DFT results

Rb (Fm-3m) | r2SCAN | formation energy from the elements: 0.00 eV/atom
lithium silver boride (Li3AgB2) (P3m1, No. 156) | r2SCAN | bulk modulus B0: 44 GPa
Na3ScO2(N3)2 (C2/m) | HSE06 | calculated minimum vertical gap between the valence and conduction bands: 5.20 eV
LiNb3Br4 (P-1) | r2SCAN | formation energy from the elements: -0.72 eV/atom
KIrTe2S6 (P-3) | r2SCAN | crystal density: 3.72 g/cm³ | cohesive energy: 3.42 eV/atom
phosphorus(III) chloride (Pnma, No. 62) | HSE06 | calculated bandgap: 4.99 eV
SrBe2(PO4)2 (P321) | HSE06 | calculated bandgap: 7.60 eV
uranium silicide (U2Si) (C2/m, No. 12) | r2SCAN | crystal density: 14.29 g/cm³ | cohesive energy: 5.52 eV/atom | electronic DOS g(EF): 1.27 per eV per atom
radium strontium telluride (Ra3SrTe4) (Pm-3m, No. 221) | HSE06 | calculated minimum vertical gap between the valence and conduction bands: 2.54 eV
Mn2O2P2Sr2Zn (I4/mmm, No. 139), double counting: following, kelvin: 600 | PBEsol+DMFT at 600 K, paramagnetic | Eg (DMFT, paramagnetic): 0.7 eV | maximum single-axis long-lived local moment of the paramagnetic phase from DMFT: 4.4 μ_B | largest instantaneous local magnetic moment along one axis from DMFT: 4.47 μ_B
CsNi8Bi8 (Cmmm) | r²SCAN+rVV10 | crystal density: 9.09 g/cm³ | signed distance to the hull of all other phases (positive above): 142 meV/atom | cohesive energy: 3.48 eV/atom | electronic DOS g(EF): 0.76 per eV per atom
barium calcium copper oxide (BaCaCu3O5) (Cmmm, No. 65) | r2SCAN | crystal density: 5.59 g/cm³ | signed distance to the hull of all other phases (positive above): 25 meV/atom | cohesive energy: 4.68 eV/atom
yttrium chromate(V) (I41/a, No. 88), element: Li | r²SCAN+U | avg. E_bind of interstitial Li: 2.59 eV/atom | average lithium insertion voltage: 2.59 V | volume expansion upon Li insertion: 20.3 % | number of Li atoms inserted per formula unit: 2 | energy above competing phases after full Li insertion: 95 meV/atom
K3FeS4 (Fmm2) | PBE | net magnetic moment μ: 0.00 Bohr magnetons per atom
HfAuTl intermetallic (F-43m, No. 216) | r2SCAN | crystal density: 14.15 g/cm³ | signed distance to the hull of all other phases (positive above): 155 meV/atom | cohesive energy: 4.19 eV/atom
barium iron copper arsenide (BaFeCu2As2) (Cmcm, No. 63) | r2SCAN | crystal density: 6.58 g/cm³ | cohesive energy: 3.90 eV/atom | electronic DOS g(EF): 0.28 per eV per atom